Computed values

Pd2AgAu9 in P4/mmm by DFT (r2SCAN) -> average atomic basin volume of palladium from Bader analysis 15.4 Å³, average atomic basin volume of silver from Bader analysis 15.1 Å³, average atomic basin volume of gold from Bader analysis 17.6 Å³
HfTiRuRh in F-43m, No. 216 by DFT (r2SCAN) -> average atomic basin volume of hafnium from Bader analysis 12.6 Å³, average atomic basin volume of titanium from Bader analysis 9.8 Å³, average atomic basin volume of ruthenium from Bader analysis 20.7 Å³, average atomic basin volume of rhodium from Bader analysis 20.1 Å³
Sr<sub>2</sub>Pd<sub>3</sub>GeSb<sub>4</sub> in P-4m2, No. 115 by DFT (r2SCAN) -> average atomic basin volume of strontium from Bader analysis 20.1 Å³, average atomic basin volume of palladium from Bader analysis 23.2 Å³, average atomic basin volume of germanium from Bader analysis 22.6 Å³, average atomic basin volume of antimony from Bader analysis 27.5 Å³
bcc Nd in Im-3m, No. 229 by DFT (r2SCAN) -> average atomic basin volume of neodymium from Bader analysis 35.9 Å³
LaScIr in P4/nmm, No. 129 by DFT (r2SCAN) -> average atomic basin volume of lanthanum from Bader analysis 24.7 Å³, average atomic basin volume of scandium from Bader analysis 11.7 Å³, average atomic basin volume of iridium from Bader analysis 35.2 Å³
Sc<sub>5</sub>Ge<sub>4</sub> in Pnma, No. 62 by DFT (r2SCAN) -> average atomic basin volume of scandium from Bader analysis 11.9 Å³, average atomic basin volume of germanium from Bader analysis 29.6 Å³
SrCa<sub>2</sub>Ga<sub>2</sub> in P4/mbm, No. 127 by DFT (r2SCAN) -> average atomic basin volume of strontium from Bader analysis 29.9 Å³, average atomic basin volume of calcium from Bader analysis 17.2 Å³, average atomic basin volume of gallium from Bader analysis 42.8 Å³
CaRh<sub>6</sub>Ge<sub>3</sub>Sb in P-6m2, No. 187 by DFT (r2SCAN) -> average atomic basin volume of calcium from Bader analysis 13.0 Å³, average atomic basin volume of rhodium from Bader analysis 17.6 Å³, average atomic basin volume of germanium from Bader analysis 14.7 Å³, average atomic basin volume of antimony from Bader analysis 15.0 Å³
Ca<sub>3</sub>Cu<sub>2</sub>Sb<sub>3</sub> in Cmcm, No. 63 by DFT (r2SCAN) -> average atomic basin volume of calcium from Bader analysis 15.0 Å³, average atomic basin volume of copper from Bader analysis 18.7 Å³, average atomic basin volume of antimony from Bader analysis 37.7 Å³
Mg<sub>6</sub>Zn<sub>7</sub> in R-3m, No. 166 by DFT (r2SCAN) -> average atomic basin volume of magnesium from Bader analysis 8.2 Å³, average atomic basin volume of zinc from Bader analysis 23.0 Å³
LaYGe<sub>2</sub> in Amm2, No. 38 by DFT (r2SCAN) -> average atomic basin volume of lanthanum from Bader analysis 24.1 Å³, average atomic basin volume of yttrium from Bader analysis 18.4 Å³, average atomic basin volume of germanium from Bader analysis 28.9 Å³
Sr<sub>5</sub>La<sub>6</sub>Ta<sub>4</sub>O<sub>24</sub> in C2/c, No. 15 by DFT (r2SCAN) -> average atomic basin volume of strontium from Bader analysis 16.1 Å³, average atomic basin volume of lanthanum from Bader analysis 18.2 Å³, average atomic basin volume of tantalum from Bader analysis 9.0 Å³, average atomic basin volume of oxygen from Bader analysis 14.0 Å³
AgCdCl<sub>4</sub> in P2<sub>1</sub>/c, No. 14 by r²SCAN+rVV10 -> average atomic basin volume of silver from Bader analysis 16.7 Å³, average atomic basin volume of cadmium from Bader analysis 16.0 Å³, average atomic basin volume of chlorine from Bader analysis 27.8 Å³
Ni2Pd8Al in C2/m by DFT (r2SCAN) -> average atomic basin volume of nickel from Bader analysis 11.1 Å³, average atomic basin volume of palladium from Bader analysis 15.8 Å³, average atomic basin volume of aluminum from Bader analysis 6.8 Å³
Pa2Np2S7 in Cm by DFT (r2SCAN) -> average atomic basin volume of protactinium from Bader analysis 19.1 Å³, average atomic basin volume of neptunium from Bader analysis 20.2 Å³, average atomic basin volume of sulfur from Bader analysis 23.5 Å³
AcPt2Pb in Pmma by DFT (r2SCAN) -> average atomic basin volume of actinium from Bader analysis 25.0 Å³, average atomic basin volume of platinum from Bader analysis 21.6 Å³, average atomic basin volume of lead from Bader analysis 30.4 Å³
V<sub>2</sub>Re in I4/mmm, No. 139 by DFT (r2SCAN) -> average atomic basin volume of vanadium from Bader analysis 10.6 Å³, average atomic basin volume of rhenium from Bader analysis 19.4 Å³
Tl3AsSe4 in Pnma by r²SCAN+rVV10 -> average atomic basin volume of thallium from Bader analysis 30.7 Å³, average atomic basin volume of arsenic from Bader analysis 17.0 Å³, average atomic basin volume of selenium from Bader analysis 32.0 Å³
C<sub>8</sub>H<sub>16</sub>N<sub>2</sub>O<sub>4</sub> in P2<sub>1</sub>, No. 4 by r²SCAN+rVV10 -> average atomic basin volume of carbon from Bader analysis 7.2 Å³, average atomic basin volume of hydrogen from Bader analysis 5.5 Å³, average atomic basin volume of oxygen from Bader analysis 16.6 Å³, average atomic basin volume of nitrogen from Bader analysis 12.9 Å³
KGdS<sub>2</sub> in R-3m, No. 166 by r²SCAN+rVV10 -> average atomic basin volume of potassium from Bader analysis 20.7 Å³, average atomic basin volume of gadolinium from Bader analysis 16.8 Å³, average atomic basin volume of sulfur from Bader analysis 33.3 Å³
MgZr<sub>2</sub>Ir<sub>2</sub> in Immm, No. 71 by DFT (r2SCAN) -> average atomic basin volume of magnesium from Bader analysis 5.8 Å³, average atomic basin volume of zirconium from Bader analysis 14.7 Å³, average atomic basin volume of iridium from Bader analysis 28.8 Å³
Sc<sub>2</sub>HfRh<sub>5</sub>B<sub>2</sub> in P4/mbm, No. 127 by DFT (r2SCAN) -> average atomic basin volume of scandium from Bader analysis 10.1 Å³, average atomic basin volume of hafnium from Bader analysis 12.6 Å³, average atomic basin volume of rhodium from Bader analysis 18.2 Å³, average atomic basin volume of boron from Bader analysis 7.9 Å³
Ca<sub>2</sub>ZnMnO<sub>5</sub> in Cmc2<sub>1</sub>, No. 36 by r²SCAN+U -> average atomic basin volume of calcium from Bader analysis 11.4 Å³, average atomic basin volume of zinc from Bader analysis 9.9 Å³, average atomic basin volume of manganese from Bader analysis 7.2 Å³, average atomic basin volume of oxygen from Bader analysis 12.9 Å³
Sr<sub>2</sub>CaNbO<sub>6</sub> in P2<sub>1</sub>/c, No. 14 by DFT (r2SCAN) -> average atomic basin volume of strontium from Bader analysis 16.7 Å³, average atomic basin volume of calcium from Bader analysis 11.2 Å³, average atomic basin volume of niobium from Bader analysis 8.8 Å³, average atomic basin volume of oxygen from Bader analysis 15.0 Å³